DFT results

Within rev-vdW-DF2, SnGe (P63mc) is found to have a formation energy of 0.06 eV/atom.

Within rev-vdW-DF2, Pb2TeSe (Pmc21) is found to have a formation energy of -0.48 eV/atom.

Within RPBE, rhombohedral Fe₂BiLaO₆ (R3) is found to have a formation energy of -1.69 eV/atom.

Within r2SCAN meta-GGA, SnGeTe2 (P4/nmm) (remark: doubtful: it includes the strain energy of another functional's geometry) is found to have a formation energy of 0.13 eV/atom.